Q: What does r²SCAN give for ErRu2Si2 (space group #139)?
A: The spectral reflectance R(λ) at 450 nm is 39 %, the spectral reflectance R(λ) at 550 nm is 46 %, the spectral reflectance R(λ) at 633 nm is 46 % and the spectral reflectance R(λ) at 650 nm is 46 %.

Q: What does r²SCAN give for Hf2Rh6B (space group Fm-3m)?
A: The spectral reflectance R(λ) at 450 nm is 51 %, the spectral reflectance R(λ) at 550 nm is 48 %, the spectral reflectance R(λ) at 633 nm is 49 % and the spectral reflectance R(λ) at 650 nm is 50 %.

Q: What does r²SCAN give for CuAgAuZn3 (space group #11)?
A: The spectral reflectance R(λ) at 450 nm is 69 %, the spectral reflectance R(λ) at 550 nm is 78 %, the spectral reflectance R(λ) at 633 nm is 81 % and the spectral reflectance R(λ) at 650 nm is 81 %.

Q: What does r²SCAN give for YAgZn17 (space group #160)?
A: The spectral reflectance R(λ) at 450 nm is 72 %, the spectral reflectance R(λ) at 550 nm is 69 %, the spectral reflectance R(λ) at 633 nm is 67 % and the spectral reflectance R(λ) at 650 nm is 68 %.

Q: What does r²SCAN give for La5YIn6 (space group #71)?
A: The spectral reflectance R(λ) at 450 nm is 59 %, the spectral reflectance R(λ) at 550 nm is 61 %, the spectral reflectance R(λ) at 633 nm is 59 % and the spectral reflectance R(λ) at 650 nm is 59 %.

Q: What does r²SCAN give for Sr2IrSn2 (space group #12)?
A: The spectral reflectance R(λ) at 450 nm is 43 %, the spectral reflectance R(λ) at 550 nm is 43 %, the spectral reflectance R(λ) at 633 nm is 44 % and the spectral reflectance R(λ) at 650 nm is 44 %.

Task: estimate the r2SCAN+rVV10 result for Ag5Te2Se2 (space group C2/m).
Answer: spectral reflectance R(λ) at 450 nm 37 %, spectral reflectance R(λ) at 550 nm 35 %, spectral reflectance R(λ) at 633 nm 31 % and spectral reflectance R(λ) at 650 nm 31 %

Task: estimate the r²SCAN result for La3Pt4In2Ge2 (space group #164).
Answer: spectral reflectance R(λ) at 450 nm 41 %, spectral reflectance R(λ) at 550 nm 51 %, spectral reflectance R(λ) at 633 nm 54 % and spectral reflectance R(λ) at 650 nm 55 %

Q: What does r²SCAN give for Sr2Rh3Ge2 (space group #51)?
A: The spectral reflectance R(λ) at 450 nm is 52 %, the spectral reflectance R(λ) at 550 nm is 49 %, the spectral reflectance R(λ) at 633 nm is 52 % and the spectral reflectance R(λ) at 650 nm is 53 %.

Task: estimate the r²SCAN result for Pd2Cu5Au5 (space group #12).
Answer: spectral reflectance R(λ) at 450 nm 55 %, spectral reflectance R(λ) at 550 nm 62 %, spectral reflectance R(λ) at 633 nm 66 % and spectral reflectance R(λ) at 650 nm 67 %

Task: estimate the r²SCAN result for Ca6Pd5Pt (space group #65).
Answer: spectral reflectance R(λ) at 450 nm 49 %, spectral reflectance R(λ) at 550 nm 67 %, spectral reflectance R(λ) at 633 nm 73 % and spectral reflectance R(λ) at 650 nm 74 %

Task: estimate the r²SCAN result for MgZrAu2Zn2 (space group #164).
Answer: spectral reflectance R(λ) at 450 nm 50 %, spectral reflectance R(λ) at 550 nm 46 %, spectral reflectance R(λ) at 633 nm 51 % and spectral reflectance R(λ) at 650 nm 52 %

Task: estimate the r²SCAN result for Cr3N2 (space group #167).
Answer: spectral reflectance R(λ) at 450 nm 50 %, spectral reflectance R(λ) at 550 nm 54 %, spectral reflectance R(λ) at 633 nm 53 % and spectral reflectance R(λ) at 650 nm 54 %

Task: estimate the r²SCAN result for Mg3Ag2Al (space group #123).
Answer: spectral reflectance R(λ) at 450 nm 83 %, spectral reflectance R(λ) at 550 nm 85 %, spectral reflectance R(λ) at 633 nm 85 % and spectral reflectance R(λ) at 650 nm 84 %

Task: estimate the r²SCAN result for SrAu10Al2 (space group #69).
Answer: spectral reflectance R(λ) at 450 nm 65 %, spectral reflectance R(λ) at 550 nm 73 %, spectral reflectance R(λ) at 633 nm 74 % and spectral reflectance R(λ) at 650 nm 73 %

Q: What does r²SCAN give for Hf4PdC2 (space group Cmcm)?
A: The spectral reflectance R(λ) at 450 nm is 39 %, the spectral reflectance R(λ) at 550 nm is 43 %, the spectral reflectance R(λ) at 633 nm is 49 % and the spectral reflectance R(λ) at 650 nm is 51 %.